{"compound": "silver tetrathioarsenate(100)", "space_group": "I-42m", "system": "film thickness 11.3 Å", "method": "HSE06", "CBM depth below vacuum [eV]": 4.6}
{"compound": "Ga6Te3SeS2", "space_group": "Cm", "system": "sheet, 2 layers", "method": "rVV10", "remark": "doubtful", "CBM depth below vacuum [eV]": 4.1}